Simulation summary

[GGA-PBEsol] LaMnRuSi2 (I-4m2): energy of formation = -0.73 eV per atom
[r²SCAN] ZrSiC2 (P3m1), neutral Si-on-Zr antisite (site 3 of 3), 36-atom cell, from the pure elements (remark: doubtful: it includes the strain energy of another functional's geometry): defect formation energy = 0.09 eV
[HSE06@PBE] Cd3Se2Te (P3m1), (11-20) surface, 6.7 Å film: ionization potential = 6.03 eV
[PET-OMat-S (machine-learned potential)] TiNiSi2 (Pmmn), neutral Ti-on-Ni antisite, 32-atom cell, from the pure elements: defect formation energy = 0.62 eV
[PBE0@PBE] YN, slab cut parallel to the (001) plane, approximately 15 Å thick: calculated smallest direct gap = 1.855 eV
[GGA-PBEsol] AlInN2 (P-4m2): bulk modulus = 166 GPa
[PET-OMat-S (machine-learned potential)] TiTaGe2Si2 (F222): bulk modulus = 147 GPa
[GGA-PBEsol] alpha-ZrSi (010), 9.4 Å slab: mean distance to the nearest neighbour = 2.547 Å, distance between the film's outermost nuclei = 7.650 Å, shortest distance between two atoms = 2.400 Å
[revPBE] rock salt CrN (110) (Fm-3m), 8.6 Å slab (remark: not the ground state; doubtful: the cells may be in different spin or electronic states, so their differences needn't come from the stated change): work function = 4.47 eV
[GGA-PBE] Al2In2Sb3N (Cmm2): volume = 26.5 Å³ per atom
[GGA-PBE] Ga2Al4SbPAs4 (C222): energy of formation = -0.39 eV per atom
[PBE+D3] hcp Cd (10-10), 5.1 Å slab (remark: doubtful): surface energy = 0.62 J/m² [experiment: Cd (phase not stated): mean surface energy = 0.675 J/m² (563 to 573 K)]